Relaxed structures from a DFT study of these cases:
- Nb in place of one Si atom in the top plane of the Si-terminated MnP-type RhSi(011) surface; axes b < a < c
- Nb in place of one Si atom 1.4 Å below the Si-terminated MnP-type RhSi(011) surface; axes b < a < c
- Nb in place of one Si atom 2.6 Å below the Si-terminated MnP-type RhSi(011) surface; axes b < a < c
- Nb in place of one Si atom 4.2 Å below the Si-terminated MnP-type RhSi(011) surface; axes b < a < c

They can include metastable forms, forms that only their symmetry keeps from distorting, and reference structures, such as a clean host or a free molecule. Many lattices were held, and may come from another functional. Learned potentials proposed many of the starting structures, and made any amorphous part.

A slab (1 Nb, 32 Rh and 31 Si atoms), relaxed in rev-vdW-DF2 with the first 20 atoms held:
64
Lattice="9.0261 0 0 -2.1576 8.7645 0 0 0 23.6" pbc="T T F"
Si 0.008 1.305 5.5
Si 6.682 4.062 5.5
Si 3.442 5.688 5.5
Si 1.09 8.444 5.5
Rh -0.078 3.615 6.226
Rh 4.418 3.594 6.226
Rh -1.174 7.976 6.226
Rh 3.356 7.998 6.226
Rh 2.271 1.739 6.491
Rh 6.801 1.761 6.491
Rh 1.209 6.143 6.491
Rh 5.705 6.121 6.491
Si 4.537 1.292 7.217
Si 2.185 4.05 7.217
Si -1.054 5.675 7.217
Si 5.619 8.432 7.217
Si 1.077 0.468 8.293
Si 7.751 3.225 8.293
Si 4.511 4.85 8.293
Si 2.159 7.607 8.293
Rh 5.503 2.734 9.054
Rh 1.018 2.767 9.058
Rh -0.093 7.117 9.056
Rh 4.455 7.149 9.056
Rh 3.35 0.874 9.275
Rh 7.895 0.922 9.282
Rh 2.302 5.304 9.284
Rh 6.784 5.261 9.283
Si 5.633 0.445 9.995
Si 3.27 3.19 9.991
Si 0.038 4.828 10.009
Si 6.703 7.576 10.007
Si -0.203 2.375 11.105
Si 5.599 4.014 11.1
Si 3.233 6.757 11.101
Si -0.005 8.376 11.109
Rh 2.073 1.923 11.807
Rh 6.553 1.912 11.829
Rh 0.961 6.289 11.84
Rh 5.506 6.323 11.828
Rh 4.417 0.038 12.021
Rh 7.85 4.426 12.041
Rh 3.36 4.469 12.027
Rh 8.949 0.08 12.051
Si 4.318 2.348 12.737
Si 1.123 3.979 12.783
Si -1.264 6.739 12.814
Si 4.527 8.386 12.793
Si 0.913 1.446 13.947
Si 4.362 5.842 13.946
Si 6.744 3.144 13.982
Si 1.186 7.512 13.972
Rh 3.221 1.118 14.535
Rh 7.663 0.972 14.591
Rh 2.115 5.273 14.595
Rh 6.703 5.451 14.599
Rh 4.426 3.586 14.747
Rh -0.029 3.528 14.773
Rh -1.07 7.949 14.841
Rh 3.38 7.932 14.803
Si 5.667 7.472 15.337
Si 5.438 1.494 15.38
Si -0.089 5.843 15.39
Nb 2.186 3.037 15.843

A slab (1 Nb, 32 Rh and 31 Si atoms), relaxed in rev-vdW-DF2 with the first 20 atoms held:
64
Lattice="9.0261 0 0 -2.1576 8.7645 0 0 0 23.6" pbc="T T F"
Si 0.008 1.305 5.5
Si 6.682 4.062 5.5
Si 3.442 5.688 5.5
Si 1.09 8.444 5.5
Rh -0.078 3.615 6.226
Rh 4.418 3.594 6.226
Rh -1.174 7.976 6.226
Rh 3.356 7.998 6.226
Rh 2.271 1.739 6.491
Rh 6.801 1.761 6.491
Rh 1.209 6.143 6.491
Rh 5.705 6.121 6.491
Si 4.537 1.292 7.217
Si 2.185 4.05 7.217
Si -1.054 5.675 7.217
Si 5.619 8.432 7.217
Si 1.077 0.468 8.293
Si 7.751 3.225 8.293
Si 4.511 4.85 8.293
Si 2.159 7.607 8.293
Rh 0.999 2.789 9.011
Rh -0.093 7.108 9.046
Rh 5.513 2.72 9.061
Rh 4.43 7.15 9.074
Rh 3.352 0.869 9.253
Rh 7.884 0.908 9.273
Rh 6.781 5.242 9.275
Rh 2.295 5.31 9.289
Si 3.316 3.214 9.941
Si 0.036 4.838 10.042
Si 6.7 7.532 9.962
Si 5.6 0.433 10.062
Si -0.223 2.377 11.082
Si 5.635 3.95 11.144
Si 0.039 8.321 11.113
Si 3.258 6.727 11.15
Rh 2.078 1.958 11.608
Rh 5.539 6.28 11.85
Rh 8.938 0.062 11.945
Rh 6.58 1.849 11.869
Rh 1.007 6.265 11.934
Rh 3.407 4.405 12.03
Rh 7.888 4.403 12.089
Rh 4.392 0.04 12.167
Si 1.163 3.941 12.8
Si 4.554 8.295 12.845
Si 4.317 2.312 12.944
Si -1.237 6.756 12.932
Nb 1.367 1.132 13.844
Si 6.962 2.968 14.005
Si 4.558 5.607 14.003
Si 1.382 7.385 14.109
Rh 7.937 0.745 14.604
Rh 2.296 5.139 14.66
Rh 6.921 5.264 14.705
Rh 0.236 3.232 14.822
Rh 3.63 7.731 14.931
Rh 3.542 0.88 15.028
Rh 4.751 3.382 15.007
Rh -0.852 7.721 15.166
Si 0.116 5.579 15.391
Si 5.862 7.241 15.444
Si 5.825 1.3 15.515
Si 2.482 2.936 15.596

A slab (1 Nb, 32 Rh and 31 Si atoms), relaxed in rev-vdW-DF2 with the first 20 atoms held:
64
Lattice="9.0261 0 0 -2.1576 8.7645 0 0 0 23.6" pbc="T T F"
Si 0.008 1.305 5.5
Si 6.682 4.062 5.5
Si 3.442 5.688 5.5
Si 1.09 8.444 5.5
Rh -0.078 3.615 6.226
Rh 4.418 3.594 6.226
Rh -1.174 7.976 6.226
Rh 3.356 7.998 6.226
Rh 2.271 1.739 6.491
Rh 6.801 1.761 6.491
Rh 1.209 6.143 6.491
Rh 5.705 6.121 6.491
Si 4.537 1.292 7.217
Si 2.185 4.05 7.217
Si -1.054 5.675 7.217
Si 5.619 8.432 7.217
Si 1.077 0.468 8.293
Si 7.751 3.225 8.293
Si 4.511 4.85 8.293
Si 2.159 7.607 8.293
Rh 1 2.774 9.034
Rh -0.093 7.11 9.049
Rh 5.512 2.719 9.057
Rh 4.449 7.16 9.061
Rh 3.345 0.876 9.265
Rh 7.89 0.92 9.303
Rh 2.302 5.315 9.254
Rh 6.78 5.255 9.281
Si 5.617 0.447 10.036
Si 3.281 3.18 9.961
Si 0.045 4.826 10.021
Si 6.711 7.566 10.013
Si -0.208 2.356 11.111
Si 5.634 3.998 11.095
Si 3.265 6.784 11.111
Si 0.033 8.352 11.106
Rh 2.073 1.934 11.723
Rh 1 6.268 11.834
Rh 6.534 1.903 11.919
Rh 3.348 4.495 11.939
Rh 5.536 6.29 11.853
Rh 8.989 0.057 12.042
Rh 4.433 0.038 12.112
Rh 7.897 4.392 12.07
Si 1.147 3.945 12.837
Si -1.212 6.704 12.83
Si 4.58 8.324 12.865
Nb 4.279 2.463 13.088
Si 1.198 1.295 13.958
Si 4.546 5.588 14.014
Si 1.402 7.358 14.021
Si 6.974 2.988 14.086
Rh 7.912 0.791 14.644
Rh 2.319 5.136 14.656
Rh 6.893 5.295 14.685
Rh 3.472 0.864 14.942
Rh 0.178 3.367 14.901
Rh 3.614 7.735 14.927
Rh -0.876 7.8 14.882
Rh 4.75 3.41 15.256
Si 0.103 5.692 15.363
Si 5.879 7.297 15.364
Si 5.773 1.264 15.524
Si 2.405 2.908 15.536

A slab (1 Nb, 32 Rh and 31 Si atoms), relaxed in rev-vdW-DF2 with the first 20 atoms held:
64
Lattice="9.0261 0 0 -2.1576 8.7645 0 0 0 23.6" pbc="T T F"
Si 0.008 1.305 5.5
Si 6.682 4.062 5.5
Si 3.442 5.688 5.5
Si 1.09 8.444 5.5
Rh -0.078 3.615 6.226
Rh 4.418 3.594 6.226
Rh -1.174 7.976 6.226
Rh 3.356 7.998 6.226
Rh 2.271 1.739 6.491
Rh 6.801 1.761 6.491
Rh 1.209 6.143 6.491
Rh 5.705 6.121 6.491
Si 4.537 1.292 7.217
Si 2.185 4.05 7.217
Si -1.054 5.675 7.217
Si 5.619 8.432 7.217
Si 1.077 0.468 8.293
Si 7.751 3.225 8.293
Si 4.511 4.85 8.293
Si 2.159 7.607 8.293
Rh 5.446 2.75 8.894
Rh 4.454 7.155 9.032
Rh 0.999 2.765 9.062
Rh -0.095 7.12 9.052
Rh 6.76 5.293 9.212
Rh 3.375 0.858 9.285
Rh 7.87 0.948 9.302
Rh 2.294 5.291 9.279
Si 5.665 0.43 10.124
Si 3.261 3.168 10.071
Si 6.738 7.598 10.097
Si -0.002 4.792 10.173
Nb 6.006 3.627 11.1
Si 0.089 2.128 11.194
Si 3.523 6.537 11.153
Si 0.284 8.148 11.184
Rh 2.363 1.694 11.992
Rh 1.278 6.037 12.007
Rh 5.811 6.076 11.976
Rh 6.935 1.589 12.179
Rh 3.748 4.181 12.17
Rh -1.912 8.566 12.247
Rh 2.577 8.565 12.218
Rh -0.811 4.151 12.401
Si 4.614 2.084 13.022
Si 1.474 3.731 12.953
Si -0.934 6.515 13.002
Si 4.828 8.059 13
Si 1.289 1.115 14.14
Si 4.763 5.516 14.136
Si 1.56 7.232 14.141
Si 7.143 2.85 14.251
Rh 2.489 5.034 14.727
Rh 8.057 0.647 14.814
Rh 3.64 0.768 14.801
Rh 7.08 5.164 14.841
Rh 0.359 3.232 15.003
Rh 4.882 3.275 15.049
Rh 3.782 7.595 15.039
Rh -0.692 7.65 15.056
Si 2.613 2.78 15.514
Si 0.309 5.553 15.527
Si 5.857 1.156 15.558
Si 6.057 7.165 15.563
